r2SCAN predicts that Zn incorporated on the Ga sublattice complexed with a Ga interstitial in monoclinic Ga2O3 (charge +2, on the Ga site with 4 O at 1.84 to 1.87 Å, atom: Ga with 4 O at 1.81 to 1.94 Å, part of the defect) has a QTAIM atomic charge of Ga in the ground state of 1.89 e.